Simulation summary

Calculations on As substituting for Si at the Σ3 (111)[1-10] symmetric tilt grain boundary in diamond-cubic Si (charge +1, one solute atom per 1.16 nm²) with PBEsol (remark: not checked against measurements; no finite-size charge correction) yield a ΔE_seg for the most stable segregation site, bulk Si substitutional reference (negative = attractive) of -0.02 eV.